Simulation summary

Within r2SCAN+rVV10, an m-Hf$_{0.5}$Zr$_{0.5}$O$_2$ (001) slab in vacuum (P21/c, 6 cation layers) (layer-by-layer Hf/Zr alternation, 1 O-to-NH substitution(s) per surface in a 27 Å² cell) (remark: not checked against measurements; sensitive to the arrangement of H) is found to have a distance between cation planes 1 and 2, counting from the side with the higher vacuum potential of 2.625 Å, a distance between cation planes 2 and 3, counting from the side with the higher vacuum potential of 2.634 Å, a distance between cation planes 3 and 4, counting from the side with the higher vacuum potential of 2.629 Å, a distance between cation planes 4 and 5, counting from the side with the higher vacuum potential of 2.635 Å and a distance between cation planes 5 and 6, counting from the side with the higher vacuum potential of 2.622 Å.
Slip by [001] on (010) in ZrSi$_2$ (space group Cmcm, no. 63) (interplanar spacing at the slip plane 1.54 Å, lattice parameters c < a < b) was studied in DFT (r2SCAN) (remark: not checked against measurements), where its unstable stacking energy, atoms relaxed only perpendicular to the fault plane equals 2121 mJ/m², its normalized displacement at the GSFE curve maximum, with atoms relaxed only normal to the fault plane equals 0.48 and its maximum restoring stress, relaxation along the plane normal only equals 25.29 GPa.
C diffusing outward at the Ta(110) surface (1.6 C atoms/nm², from the lowest-energy site at a depth of 2.15–4.3 Å to the lowest-energy site within 2.15 Å below the surface) was studied in RPBE + harmonic transition-state theory on rescaled rev-vdW-DF2 geometries and vibrations, where its decadic logarithm of the 200 °C rate coefficient in s⁻¹ equals -7.0, its decadic logarithm of the 300 °C rate coefficient in s⁻¹ equals -3.5 and its decadic logarithm of the 400 °C rate coefficient in s⁻¹ equals -1.0.
Within DFT (r2SCAN), Zr$_{\mathrm{C}}$ in 4H-SiC (space group P6$_3$mc, no. 186) (polytype 4H, site C(k), defect charge +1, unpaired electrons: 1, Zr off-site after relaxation) is found to have a smallest eigenvalue of the on-site force-constant matrix of Zr of 17.6 eV/Å², an intermediate principal value of the onsite force-constant tensor Φ$_{ii}$ of the zirconium atom of 21.4 eV/Å² and an on-site spring constant k$_{max}$ of zirconium in the direction of greatest stiffness of 38.8 eV/Å².
Within PBE0-D3(BJ)/SMD//B3LYP-D4, the aqueous cleavage of the Si-O bond of Si(OH)2F-OSiH3 (a cluster model of SiO2) by water (3 further explicit waters, in pure water, associative path) (remark: this method missed its lab check) is found to have a TS4 Gibbs energy ΔG referenced to the separate reactants at 25 °C (Si–O bond rupture) of 53.8 kJ/mol and a ΔG of the product complex vs. separated reactants (25 °C) of 14.5 kJ/mol.
Within ωB97M-V//ωB97X-D3(BJ), gaseous SiCl(NH2) (name: amidochlorosilicon) is found to have a 2S+1 (ground state) of 1.
the appearance of S⁺ from gaseous RuS$_2$ under electron impact (co-products: RuS + 2 e⁻) was studied in ωB97M-V//ωB97X-D3(BJ) (remark: not checked against measurements; a ground state's spin is unsure), where its thermodynamic threshold energy at 0 K equals 13.78 eV.
chlorine at the coincidence-lattice interface of rhodium (111) with the nitrogen-terminated (111) face of TiN (one impurity atom per 1.00 nm², near-coincidence match of 16:13 surface cells, in-plane rotation 13.9°, misfit accommodated by straining TiN -0.4% and -0.4%) was studied in DFT (r2SCAN) (remark: not checked against measurements; an idealized interface, with no sites tried inside the TiN; the host has moments that may be an artifact), where its free-surface segregation energy of a substitutional solute in bulk rhodium, segregated to the TiN fracture surface (negative if bound) equals -4.73 eV.
the gas-phase dissociative electron attachment e⁻ + acnac → CH3C(O)CHC(CH3)NCH2 + H⁻ (parent molecule: the neutral radical of the 4-methylamino-3-penten-2-onato ligand) was studied in CCSD(T)//ωB97X-D3(BJ) (remark: not checked against measurements), where its thermodynamic threshold energy at 0 K equals 1.16 eV.
The I1 stacking fault on (0001) in ZnO (space group P6$_3$mc, no. 186) (2% biaxial compressive strain in the plane) was studied in LDA on r2SCAN geometries, where its electron potential energy discontinuity at the fault, positive if higher on the cation-face side equals -0.047 eV.
Within DD-r2SCAN, the Nb$_{\mathrm{Hf}}$-V$_{\mathrm{O}}$ associate in m-HfO$_2$ (O site with Hf coordination number 4 and average bond distance 2.20 Å, supercell moment 1 μB for charge -2, 2 μB for charge -3, metastable atomic arrangement for charge -3) (remark: such values missed their lab check) is found to have an E$_{rel}$ (q = -2, from the q = -3 geometry) of 0.84 eV, a Huang–Rhys factor on the q = -2 potential energy surface, starting from the q = -3 structure of 24, an effective phonon energy ħΩ in charge state -2, along the -2/-3 configuration coordinate of 27 meV and an effective phonon energy ħΩ in charge state -3, along the -2/-3 configuration coordinate of 27 meV.
A C atom (in a molecule with no bond to the surface; bonded to 2 H, N and C; one of 2 alike) of intact adsorbed SiMe3(NEt2) on (101) surface of α-cristobalite SiO$_2$ with a single-silanol density of 4.9 nm⁻² (areal coverage of 0.61 per square nanometer) was studied in r2SCAN on r2SCAN+rVV10 geometries, where its ground-state partial charge on C from Bader analysis equals 0.36 e, its Bader atomic charge q(C) in the core-hole final state, hole charge counted equals -0.76 e, its ΔN$_{Bader}$ of the adsorbate (core-hole state minus ground state, overestimates charge transfer) equals 0.06 and its initial-state ΔBE(C 1s) range across like atoms (max − min) equals 0.09 eV.
gaseous Nb(CH3O)5 (10 Pa in N$_2$ diluent (100 Pa)) was studied in unimolecular rate theory on r2SCAN-D4//PBE0-D3(BJ) (remark: the same calculation in ωB97M-V missed its lab check on main-group rates; faster routes may be missing), where its log10(k$_{tot}$/s⁻¹) for one-step unimolecular decomposition at 100 °C equals -12.5, its log10(k$_{tot}$/s⁻¹) for one-step unimolecular decomposition at 200 °C equals -6.2, its log10(k$_{tot}$/s⁻¹) for one-step unimolecular decomposition at 300 °C equals -2.9, its log10(k$_{tot}$/s⁻¹) for one-step unimolecular decomposition at 400 °C equals -0.6 and its temperature needed for one-step unimolecular decomposition at a total rate of 0.01 s⁻¹ equals 335 °C.
Within hybrid DFT (HSE06), La$_{\mathrm{Al}}$ in Al$_7$ScN$_8$ (space group Cm, no. 8) (chemically ordered alloy, 2a site, 4 N neighbors, mean bond length 1.91 Å) is found to have an emission FWHM at room temperature for electron capture in charge state +1 of 0.56 eV.
Within LAK on r2SCAN geometries, a Ga atom (bonded to 4 O at 1.82 to 1.95 Å) in low-density amorphous structure of InGaZnO$_4$ at 4.75 grams per cubic centimetre (quenched, defect-free, sample ID 6) (remark: such values missed their lab check; a learned potential made the glass) is found to have a C_Q (e²qQ/h) of ⁷¹Ga of -23.0 MHz.
acac adsorbed on Mo(110) (acac: acetylacetonate) was studied in rev-vdW-DF2, where its q$_{Bader}$(ads) equals -1.63 e, its work function shift on adsorption at 1 adsorbate per 1.12 nm² equals -0.60 eV and its harmonic ν$_{max}$ of the adsorbate equals 3052 cm⁻¹.
Within PBE0-D3(BJ)//ωB97X-D3(BJ), the electron-attachment-induced cleavage of vapor-phase AsF$_2$ into neutral AsF and the atomic fluorine anion (remark: not checked against measurements) is found to have a thermodynamic threshold energy at 0 K of 1.26 eV.
Al on In's site at the intrinsic stacking fault on (111) in InAs (space group F-43m, no. 216) (net charge 0, measured from its energy on the bulk site) was studied in HSE06 on r2SCAN geometries (VASP) (remark: not checked against measurements), where its E$_{seg}$ (hexagonal stacking, 0.4 Å from the fault midplane toward the cation face) equals 0.008 eV, its segregation energy E$_{seg}$ (negative if favourable) in locally hexagonal stacking, 3.1 Å from the fault centre on the anion-face side equals 0.011 eV and its site energy at 4.0 Å from the fault center toward the cation face (cubic stacking) equals -0.005 eV.
Within DFT (PBEsol), wurtzite-phase AlN (coherently strained (0001) film, -2% biaxial, one polarization domain) (remark: not checked against measurements) is found to have an e$_{33}$ of 1.24 C m⁻², an e$_{31}$ of -0.75 C m⁻², an e$_{15}$ of -0.48 C m⁻² and an e$_{31}$,f of -1.08 C m⁻².
Copper diffusion via vacancies in ZrB$_2$ (space group P6/mmm, no. 191) (occupying the Zr lattice site, associated with a missing Zr atom) was studied in DFT (r2SCAN) (remark: not checked against measurements; an upper bound; activation energies built on it missed their lab check), where its migration barrier within the (001) plane equals 4.10 eV and its highest saddle-point energy for solute jumps, relative to the most stable solute–vacancy pair equals 0.15 eV.
Within r2SCAN+rVV10, the reaction O-H* + Ru(EtCp)(dmpd) → O-Ru(EtCp)* + Hdmpd (Ru(EtCp)(dmpd) = (2,4-dimethylpentadienyl)(ethylcyclopentadienyl)ruthenium) on non-crystalline TiO$_2$ with 4.1 surface OH groups per square nanometer (surface cell area 1.46 nm²) (remark: this method missed its lab check on barriers; a lower path may exist; one patch of a glass that a learned potential made) is found to have an activation barrier from the adsorbed state of 0.79 eV and a transition-state level, with the zero of energy at the separated reactants of -0.63 eV.
Within B2GP-PLYP-D3(BJ)//ωB97X-D3(BJ), the gas-phase dissociative ionization e⁻ + RhF2(NH2) → RhF2 + NH2⁺ + 2 e⁻ (remark: not checked against measurements; a ground state's spin is unsure) is found to have a thermodynamic threshold energy at 0 K of 12.93 eV.
The ligand transfer F* + AlCl(CH3)2 → Cl* + AlF(CH3)2, which hands Cl to a top Ga atom (originally bonded to 3 F and 2 O; already with 1 Cl in place of as many F) on fluorinated β-Ga2O3(010), with 11.6 F per nm² (1.37 nm² cell) was studied in r2SCAN+rVV10 (remark: other bonds change too; the ligand ends on another atom; the surface is metastable, as it has a lower form), where its zero-point energy correction to the reaction energy, from separated reactants to separated products equals 0.00 eV.
the gas-phase dissociative ionization e⁻ + GaH(OMe) → Ga(OMe)⁺ + H + 2 e⁻ was studied in B2GP-PLYP-D3(BJ)//ωB97X-D3(BJ) (remark: not checked against measurements), where its thermodynamic threshold energy at 0 K equals 10.05 eV.
Within r2SCAN+rVV10, the reaction [CHO2]* + MoO2Cl2 → Cl* + [CHO2]MoO2Cl* at a full inhibitor layer of HCOOH (bound by HCOOH + OH* → CHO2* + H2O; 4.5 per nm²) on non-crystalline Al$_2$O$_3$ with 7.2 surface OH groups per square nanometer (surface cell area 1.11 nm²) (remark: an unconfirmed saddle; one patch of a glass that a learned potential made; the slab has a lower form) is found to have a Bader charge of the reacting Al atom at the transition state of 2.59 e, a Bader charge of the reacting O atom at the transition state of -1.28 e, a Bader charge of the reacting Mo atom at the transition state of 2.56 e and a Bader charge of the reacting Cl atom at the transition state of -0.73 e.
gaseous SiOCl (name: chlorooxosilicon) was studied in ωB97M-V//ωB97X-D3(BJ) (remark: not checked against measurements), where its VIE equals 10.21 eV, its E(neutral) − E(anion) with both at the neutral equilibrium geometry equals 2.66 eV, its adiabatic electron affinity equals 3.22 eV and its vertical photodetachment energy of the anion equals 3.68 eV.
Within r2SCAN+rVV10//rev-vdW-DF2, CH2C adsorbed on N/Ti-terminated TiN(100) (remark: the same calculation in rev-vdW-DF2 missed its lab check) is found to have a formation energy with CH$_4$(g) and H$_2$(g) as reference states of 3.50 eV.
Within HSE06 (partly with r2SCAN force constants) + T-matrix, K$_{\mathrm{i}}$ in diamond cubic Si (space group Fd-3m, no. 227) (net charge +1 e) (remark: not checked against measurements) is found to have a resonance frequency for phonon scattering of 7.5 THz.
Bis(ethylcyclopentadienyl)ruthenium adsorbed on a full inhibitor layer of butanal (bound by butanal → C4H8O*; 0.9 per nm²) on amorphous Si3N4 with 4.3 NH2 and 4.3 NH per nm² (1.16 nm² cell) was studied in transition-state theory on r2SCAN+rVV10 (remark: not checked against measurements; one patch of a glass that a learned potential made; the slab has a lower form; with estimated vibrations), where its activation energy for molecular desorption from the Arrhenius equation at 250 °C equals 0.96 eV, its log10 of the desorption prefactor of the molecularly adsorbed species in s⁻¹ at 250 °C equals 18.2, its decadic logarithm of the molecular desorption rate constant in s⁻¹ at 150 °C equals 6.8, its decadic logarithm of the molecular desorption rate constant in s⁻¹ at 250 °C equals 9.0 and its decadic logarithm of the molecular desorption rate constant in s⁻¹ at 350 °C equals 10.5.
Within r2SCAN-D4//ωB97X-D3(BJ), the gas-phase dissociative ionization e⁻ + GeCl2(NEtMe) → GeCl2⁺ + NEtMe + 2 e⁻ (remark: not checked against measurements) is found to have a thermodynamic threshold energy at 0 K of 11.23 eV.
the gas-phase complex formed between TaF5 and (CH3)2NNH2 before protolysis releases HF and leaves Ta(CH3N(CH3)NH)F4 (multiplicity: singlet) was studied in ωB97M-V//ωB97X-D3(BJ) (remark: not checked against measurements), where its H(298 K) − ΣH(free reactants, 298 K) equals -143.6 kJ/mol.
Within transition-state theory on HSE06-D3(BJ)//r2SCAN+rVV10, the etch step (*Ge)3GeCl + H2O(g) + H2O(g) → (*Ge)3Ge(OH) + HCl(g) + H2O(g) (H2O replacing Cl, with a second H2O as the proton's relay) on Ge(111) surface with each topmost Ge atom bonded to one Cl atom (cell area 1.25 nm²) (remark: r2SCAN+rVV10 missed its lab check on barriers; a lower path may exist; the products lie above the transition state) is found to have a log10 of the rate constant in s⁻¹ for reaction from the adsorbed state at 25 °C of -4.9, a log10 of the rate constant in s⁻¹ for reaction from the adsorbed state at 250 °C of 0.9 and a log10 of the rate constant in s⁻¹ for reaction from the adsorbed state at 600 °C of 4.0.